Computed values

boron subphosphide (B6P) [R-3m, No. 166], (10-11) surface plane by band alignment in G0W0 (on r2SCAN's bands) (remark: about 0.6 eV less on a face of like energy) -> G₀W₀ ionisation potential (IP) 7.51 eV, E_vac − E_CBM (G0W0, most stable face) 4.15 eV
MgCd2Te3 (010) [Cc, No. 9] by band alignment in G0W0 (on r2SCAN's bands) -> G₀W₀ ionisation potential (IP) 6.65 eV, EA (G0W0) 4.21 eV, CBM energy above the H⁺/H₂ redox level at pH 7 (G₀W₀) -0.19 eV, depth of the G₀W₀ valence band maximum below the water oxidation level at pH 7 1.39 eV, limiting driving force for water splitting at pH 7 on the most stable surface (G0W0) -0.19 eV
Sm3TaO4Br6 (10-10) [P63/m, No. 176] by band alignment in G0W0 (on r2SCAN's bands) (remark: 4f levels left out) -> G₀W₀ ionisation potential (IP) 9.21 eV, E_vac − E_CBM (G0W0, most stable face) 4.23 eV
Mg2ZnTe3 (010) [Cc, No. 9] by band alignment in G0W0 (on r2SCAN's bands) -> G₀W₀ ionisation potential (IP) 6.90 eV, EA (G0W0) 3.38 eV, CBM energy above the H⁺/H₂ redox level at pH 7 (G₀W₀) 0.64 eV, depth of the G₀W₀ valence band maximum below the water oxidation level at pH 7 1.64 eV, limiting driving force for water splitting at pH 7 on the most stable surface (G0W0) 0.64 eV
RbInTe (101) [Pnma, No. 62] by band alignment in G0W0 (on r2SCAN's bands) -> G₀W₀ ionisation potential (IP) 3.91 eV, E_vac − E_CBM (G0W0, most stable face) 2.18 eV
KAlF4 [P21/m], (100) surface by band alignment in G0W0 (on r2SCAN's bands) (remark: about 1.2 eV more on a face of like energy) -> G₀W₀ ionisation potential (IP) 10.25 eV, E_vac − E_CBM (G0W0, most stable face) -2.17 eV
chalcopyrite cadmium silicon phosphide (110), atoms: as cut by band alignment in G0W0 (on r2SCAN's bands) -> G₀W₀ ionisation potential (IP) 6.10 eV, EA (G0W0) 4.00 eV
zinc-blende AlAs [F-43m], (110) surface by band alignment in G0W0 (on r2SCAN's bands) -> G₀W₀ ionisation potential (IP) 6.36 eV, EA (G0W0) 3.92 eV, CBM energy above the H⁺/H₂ redox level at pH 7 (G₀W₀) 0.11 eV, depth of the G₀W₀ valence band maximum below the water oxidation level at pH 7 1.11 eV, limiting driving force for water splitting at pH 7 on the most stable surface (G0W0) 0.11 eV; vs experimental value: AlAs (F-43m): ionisation energy 6 eV; AlAs (zincblende, F-43m): electron affinity 3.5 eV (298 K)
strontium orthoplumbate (Sr2PbO4) [Pbam, No. 55], (111) surface plane by band alignment in G0W0 (on r2SCAN's bands) -> G₀W₀ ionisation potential (IP) 5.78 eV, E_vac − E_CBM (G0W0, most stable face) 2.77 eV
B3 beryllium telluride (110) by G0W0@r2SCAN, with the vacuum from r2SCAN -> G₀W₀ ionisation potential (IP) 6.40 eV, EA (G0W0) 3.14 eV
Y2I3 (001) [C2/m, No. 12] by band alignment in G0W0 (on r2SCAN's bands) -> G₀W₀ ionisation potential (IP) 5.11 eV, E_vac − E_CBM (G0W0, most stable face) 4.04 eV
Ga2Sn2O7 (120) [P21/c, No. 14] by band alignment in G0W0 (on r2SCAN's bands) -> G₀W₀ ionisation potential (IP) 9.08 eV, E_vac − E_CBM (G0W0, most stable face) 5.20 eV
Ba2CdTe3 (001) [Pnma, No. 62] by band alignment in G0W0 (on r2SCAN's bands) (remark: from the mean of two faces 1.0 eV apart) -> G₀W₀ ionisation potential (IP) 5.77 eV, E_vac − E_CBM (G0W0, most stable face) 3.08 eV
AlSb [F-43m], (110) surface by band alignment in G0W0 (on r2SCAN's bands) -> G₀W₀ ionisation potential (IP) 5.70 eV, E_vac − E_CBM (G0W0, most stable face) 3.72 eV; vs experimental value: ionisation energy 5.15 eV (single crystal, (110) face, photoelectric threshold), electron affinity 3.65 eV (single crystal, (110) face, photoelectric threshold minus gap)
Bi3AsTe6 (0001) [R3m, No. 160] by band alignment in G0W0 (on r2SCAN's bands) -> G₀W₀ ionisation potential (IP) 5.57 eV, E_vac − E_CBM (G0W0, most stable face) 4.90 eV
KBi5Nb4O18 (151) [Cm, No. 8] by band alignment in G0W0 (on r2SCAN's bands) (remark: from the mean of two unlike faces) -> G₀W₀ ionisation potential (IP) 7.57 eV, EA (G0W0) 3.33 eV
ordered Hg0.25Cd0.75Te (110) [I-42m, No. 121] by band alignment in G0W0 (on r2SCAN's bands) -> G₀W₀ ionisation potential (IP) 6.12 eV, E_vac − E_CBM (G0W0, most stable face) 4.85 eV
Rb2PbO2 (01-1) [P-1, No. 2] by band alignment in G0W0 (on r2SCAN's bands) -> G₀W₀ ionisation potential (IP) 4.33 eV, E_vac − E_CBM (G0W0, most stable face) 0.84 eV
CaPb2O2Br2 (010) [C2/m, No. 12], atoms: as cut by band alignment in G0W0 (on r2SCAN's bands) -> G₀W₀ ionisation potential (IP) 8.18 eV, EA (G0W0) 4.28 eV
BaSr3Ti4O12 [Im-3m], (110) surface by band alignment in G0W0 (on r2SCAN's bands) (remark: about 0.4 eV less on a face of like energy; a learned potential puts a cut that couldn't be used 0.15 J/m² lower) -> G₀W₀ ionisation potential (IP) 7.19 eV, E_vac − E_CBM (G0W0, most stable face) 3.57 eV
Mg2GaPN4 (010) [Pc, No. 7], atoms: as cut, against: CdTe by band alignment in G0W0 (on r2SCAN's bands) -> G₀W₀ ionisation potential (IP) 6.53 eV, EA (G0W0) 1.05 eV, electron injection barrier from CdTe (G0W0) 3.44 eV, one-shot GW hole barrier ΔE_v from CdTe 0.24 eV, lower of the electron and hole barriers from CdTe (G0W0) 0.24 eV
Pb6SiO8 [F-43m], (110) surface by band alignment in G0W0 (on r2SCAN's bands) (remark: the crystal distorts in a learned potential) -> G₀W₀ ionisation potential (IP) 6.17 eV, EA (G0W0) 2.56 eV, hole barrier height Φ_h from rutile-phase TiO2 (G0W0) -2.01 eV, G0W0 quasiparticle barrier height min(Φ_e, Φ_h) from TiO2 (rutile) -2.01 eV, ΔE_c relative to rutile TiO2 (G₀W₀, lowest-energy surface) 2.22 eV
ordered Ga0.5Al0.5Sb (11-20) [R3m, No. 160] by band alignment in G0W0 (on r2SCAN's bands) -> G₀W₀ ionisation potential (IP) 5.46 eV, EA (G0W0) 4.27 eV
Hf3GeO8 (001) [I-42m, No. 121], against: GaAs by G0W0@r2SCAN, with the vacuum from r2SCAN -> G₀W₀ ionisation potential (IP) 9.26 eV, EA (G0W0) 2.34 eV